Na3Ba2Cu2 [Cmmm, orthorhombic] by rev-vdW-DF2 => theoretical bandgap energy 0.00 eV
ZnZrNb2O8 [P2] by r2SCAN+rVV10 => modulus of rigidity 54 GPa, tensile modulus 146 GPa
Mg4Te3S [Pmm2, orthorhombic] by HSE06 hybrid DFT => theoretical E_g^dir 2.73 eV
MgMnCl4 [R-3m] by r2SCAN+U+rVV10 => formation energy from the elements -1.89 eV/atom
Al2Si2O7 [C2/c, monoclinic], gap: G0W0, wavelength: 308, thickness: 500 by G0W0@r2SCAN => theoretical G0W0 band gap to which the spectrum is shifted 8.85 eV
full-Heusler Co2MnSn by r2SCAN+DMFT at 600 K with a fixed double counting => DMFT-calculated visible light transmission (VLT) through a 10 nm metal layer 27 %, band gap in the paramagnetic state (DMFT optics) 0.0 eV, ratio of DMFT to DFT optical spectral weight up to 0.5 eV 46 %, α_DMFT(λ = 5000 nm) 20.5 per μm, 5000 nm optical reflectivity within DMFT 78 %, solar-weighted absorptance of a smooth, flat surface from dynamical mean-field theory 42.4 %
Nb4GaB [Cmcm, orthorhombic], spin-orbit: if heavy by r2SCAN meta-GGA => Allen–Dynes logarithmic average frequency 19.8 meV, clean-limit London penetration depth (r2SCAN, with any spin-orbit correction) 73 nm, clean-limit coherence length (r2SCAN, with any SOC correction) 382 nm, product λ⟨ω²⟩ of EPC constant and mean square phonon frequency in r2SCAN, with any SOC correction 257 meV²
SrDy2O4 [Pnma, orthorhombic] by r2SCAN0, of the electrons alone, at long wavelengths => double refraction 0.044, refractive index 1.893
Cu2FeO2(BO3) ludwigite by r2SCAN+U => density 5.15 g/cm^3, signed distance to the hull of all other phases (positive above) 19 meV/atom
Au3In2Ga [Cmcm] by phonons alone in r2SCAN, at 300 K => r2SCAN electron mean free path at 300 K 7.7 nm
Ba3Ge2N2 [P21/m], (20-1) surface by r2SCAN meta-GGA => E_vac − E_F 2.48 eV
Sr2CaSn2N2 [P2_1/m, monoclinic] by r2SCAN meta-GGA => phonon contribution to the resistivity at T = 300 K along the best-conducting axis 13.03 uOhm cm